Simulation summary

[DFT-r2SCAN] W (tungsten) [Im-3m], ordered alloy with phosphorus at a site fraction x = 1/16 on the tungsten sublattice, uncharged W15P ordered cell, symmetry Pm-3m, pulled along [100] under uniaxial stress: transverse strain (along [010], at 1% tensile strain) = -0.3 %, transverse strain (along [010], at 2.5% tensile strain) = -0.8 %, transverse strain (along [010], at 5% tensile strain) = -1.5 %, transverse strain (along [010], at 7.5% tensile strain) = -2.3 %, transverse strain (along [010], at 10% tensile strain) = -3.1 %, transverse strain (along [010], at 12.5% tensile strain) = -3.9 %
[DFT-r2SCAN] Ru (ruthenium) [P63/mmc], ordered alloy with rhodium at a site fraction x = 1/16 on the ruthenium sublattice, cell formula Ru15Rh, SG P-6m2, charge 0, tensile axis [0001], other σ_ij = 0: transverse strain (perpendicular to the load and to [2-1-10], at 10.9% tensile strain) = -1.9 %, transverse strain (perpendicular to the load and to [2-1-10], at 12.5% tensile strain) = -2.2 %, transverse strain (perpendicular to the load and to [2-1-10], at 15% tensile strain) = -2.7 %